Al1 As1 C2 Nb4 (space group P-6m2); HSE06 hybrid DFT; density of electronic states g(E) within roughly 0.4 eV on either side of the Fermi level 0.303 states/eV per atom